Calculated properties

MgCo2As2 (Fmmm) by DFT (PBEsol) → longitudinal wave velocity of the polycrystalline aggregate 5.003 km s⁻¹, shear sound speed (polycrystalline) 2.217 km s⁻¹, Debye temperature ΘD from the average sound velocity 303.6 K
La3YSn4 (Cm) by DFT (PBEsol) → longitudinal wave velocity of the polycrystalline aggregate 3.980 km s⁻¹, shear sound speed (polycrystalline) 2.195 km s⁻¹, Debye temperature ΘD from the average sound velocity 234.6 K
Al3GaBP5 (Cm) by MACE-MPA-0 (machine-learned potential) → longitudinal wave velocity of the polycrystalline aggregate 7.372 km s⁻¹, shear sound speed (polycrystalline) 4.005 km s⁻¹, Debye temperature ΘD from the average sound velocity 499.4 K
K2NaZnF6 (Fm-3m) by PET-MAD-S 1.6 (machine-learned potential) → longitudinal wave velocity of the polycrystalline aggregate 4.915 km s⁻¹, shear sound speed (polycrystalline) 2.687 km s⁻¹, Debye temperature ΘD from the average sound velocity 370.9 K